{"formula": "Hf5Si3", "sg": "P63/mcm", "xc": "SCAN", "electronic density of states near the Fermi level (within about 0.4 eV) [states/eV per atom]": 0.455}